H_ad on Cu(111)
functional: rev-vdW-DF2
shortest adsorbate-to-substrate H–Cu bond distance: 1.74 Å